First-principles data

compound; space group; case; functional; remark; IP [eV]; measured
Mo₄SeS₃Te₄; -; W_Mo (next to 2 S, 1 Se and 3 Te) in a sheet, sublattice concentration 1/16; DFT-PBEsol; doubtful; 5.81; -
GaVC₂(112̄0) surface; #186; 5.0 Å thick film; PW91; -; 4.52; -
rhombohedral Bi2Se3; R-3m; sheet, 2 layers; PBE+D3; -; 5.66; -
CuPt-ordered GaAs₀.₅Sb₀.₅(112̄0) surface; #160; 8.5 Å thick film; DFT (LDA); -; 4.84; -
ordered Mg₀.₅Cd₀.₅Te(112̄0) surface; #156; 4.5 Å thick film; HSE06@PBE; -; 6.24; -
ordered PbSe₀.₈Te₀.₂(110) surface; #12; 8.2 Å thick film; DFT-PBE; -; 4.63; -
SnGeS4; I41/a; sheet, 3 layers; PBE+D3(BJ); -; 5.82; -
SbAs₃N₄; -; two-dimensional (2D) nanosheet; DFT-HSE06; doubtful; 5.41; -
ordered In₀.₅Ga₀.₅Se; #160; two-dimensional (2D) nanosheet, 2-layer stack; PBE+D3(BJ); doubtful; 5.74; -
ordered Sn₀.₂₅Si₀.₂₅Ge₀.₅(112̄0) surface; #156; H-terminated 8.2 Å slab; DFT-PBE; -; 4.68; -
corundum-type indium(III) oxide(0001) surface; #167; 14.6 Å thick film; HSE06@PBE; -; 7.57; In2O3 (Ia-3): ionisation energy 8.15 eV
CdPbSeTe(112̄0) surface; #156; 9.2 Å thick film; DFT-PBEsol; -; 4.82; -